DFT results

## monoclinic BaBiO3 (C2/m)
r²SCAN results
elongation of the equilibrium shape: 1.083
flatness of the equilibrium shape: 1.06
share of the equilibrium shape on its main form of face: 19 %
mean surface energy of the equilibrium shape: 0.65 J/m²
formation energy of a 5 nm particle: -1.910 eV per atom
sphericity of the equilibrium shape: 0.95

## Cu2GaTe3 (Imm2), (051) surface
r²SCAN results
surface energy: 0.44 J/m²

## Ba2P2Zn (Ibam)
r²SCAN+rVV10 results
binding energy of a hydrogen-like acceptor: 53.5 meV
orbital radius of a hydrogen-like acceptor: 6.4 Å
binding energy of a hydrogen-like donor: 21.5 meV
orbital radius of a hydrogen-like donor: 16.7 Å
static permittivity that screens a point charge: 19.9

## rocksalt OZn
r²SCAN+rVV10, averaged at 300 K results
mean hole mass: 0.94 mₑ
observed: OZn (wurtzite, P63mc): hole mass 0.59 m_e

## HfWSi (P-62m), (21-31) surface
r²SCAN results
surface energy: 2.68 J/m²

## AgAs2In3S2 (P-4m2)
r²SCAN+rVV10 results
density: 5.29 g/cm³
energy above competing phases: 42 meV/atom
cohesive energy: 3.36 eV/atom

## Sc4Mg3Cu (P4/mmm)
r²SCAN results
shear modulus: 30 GPa
Young's modulus: 77 GPa

## As2CePd3 (C2/m)
r²SCAN results
formation energy: -0.89 eV per atom